When the reaction O-H* + SiH3Me → O-SiH2Me* + H2 (SiH3Me = methylsilane) on amorphous SiO2 with 4.1 OH per nm² (1.45 nm² cell, gas at 10 Pa) is calculated with transition-state theory on ωB97M-V//r2SCAN+rVV10 (remark: r2SCAN+rVV10 missed its lab check on sticking probabilities; one patch of a glass that a learned potential made; the slab has a lower form), the log10(net TOF / s⁻¹) at 150 °C, without competing reactions is -13.8, the log10(net TOF / s⁻¹) at 250 °C, without competing reactions is -11.2, the log10(net TOF / s⁻¹) at 350 °C, without competing reactions is -9.3 and the log10(net TOF / s⁻¹) at 450 °C, without competing reactions is -8.0.